SnCu2O5 in P21/c / r²SCAN+rVV10 / calculated band gap: 0.00 eV
CuSi2O5 in C2/m / r²SCAN+U+rVV10 (remark: the magnetic order is undecided) / magnetic moment: 0.12 μB per atom
Co2Fe4MgLi4SiAs5 in Cmm2 / r2SCAN meta-GGA / maximum local magnetic moment: 2.59 μB / magnetization: 0.00 T / abs((N_↑ − N_↓)/(N_↑ + N_↓)) at EF: 0.00 %
Fr2RaSrBi2 in Pmc21 / r²SCAN+rVV10 / average volume per atom: 49.6 Å3/atom
VTaO4 in I41md / r²SCAN+U / maximum local magnetic moment: 1.54 μB / magnetization: 0.35 T / magnetic energy difference ΔE = E_other − EFM (lowest-energy other order): 6 meV per magnetic atom
Bi2FeTe5 in P-1 / r²SCAN+rVV10 / average volume per atom: 32.2 Å3/atom
KFeO2 in P31c, (21-30) surface / r2SCAN meta-GGA (remark: perhaps lowered by a distortion) / γ_surf: 0.68 J/m^2
Ga2FeGe in Cmcm / r2SCAN meta-GGA / ΔHf: 0.14 eV per atom
Ba3YInSb4 in Pnma / r2SCAN meta-GGA / calculated band gap: 0.29 eV
SnFeAs in P21/m / r²SCAN+rVV10 / density: 7.49 g/cm^3 / decomposition energy (negative if stable): 56 meV per atom / cohesive energy Ec: 3.85 eV per atom / D(EF): 0.25 per eV per atom
RuNF2 in Pmma / r²SCAN+rVV10 / density: 4.41 g/cm^3 / decomposition energy (negative if stable): 147 meV per atom / cohesive energy Ec: 4.43 eV per atom / D(EF): 0.32 per eV per atom
Be2ZnSe3 in Cmc21 / r²SCAN+rVV10 / average volume per atom: 18.7 Å3/atom
Ga10Ag15P13 in P3, spin-paired calculation / r²SCAN+rVV10 / calculated band gap: 0.00 eV
MnZr3C in P4/nmm / r2SCAN meta-GGA / average volume per atom: 17.7 Å3/atom
IrCo7 in Fm-3m / r2SCAN meta-GGA / G-modulus: 106 GPa / Young's modulus (Y): 273 GPa
TiMn2Si(100) surface in I4/mmm / r2SCAN meta-GGA / vacuum work function: 4.44 eV
Cd2Ti in P6/mmm, j: 0.0, double counting: fixed, bands: r2scan, kelvin: 600 / r²SCAN+DMFT at 600 K with J = 0 eV and a fixed double counting / magnetic-ion contribution to the states at the poorer edge of the DMFT gap (0 if there is no gap or a wide band sets it): 0.00 %
HfNb2MoS2 in P4mm / MS2 / ΔHf: -0.83 eV per atom
RbTlI2Br2 in Pnna, start: r²SCAN / G0W0 from r²SCAN / smallest direct quasiparticle gap from G0W0 on top of r2SCAN: 3.85 eV / G₀W₀/r²SCAN gap difference Eg(direct) − Eg(fundamental): 0.00 eV
S4O12 in P-421c / r²SCAN+D4 / density: 2.49 g/cm^3 / decomposition energy (negative if stable): -195 meV per atom [lab value: S4O12 (γ, Pna21): density = 2.29 g/cm³]
WHf3N6 in P-1, spin-paired calculation / r2SCAN meta-GGA / average volume per atom: 12.3 Å3/atom
Nb3Pd in Pm-3n, (310) surface / r2SCAN meta-GGA / vacuum work function: 4.02 eV
La2PNSe4 in P21 / r²SCAN+rVV10 / average volume per atom: 23.6 Å3/atom
LaRb3F6 in P21/c / PBE0 (remark: the crystal is unstable) / reaction energy for HF release by water vapor: 0.91 eV per HF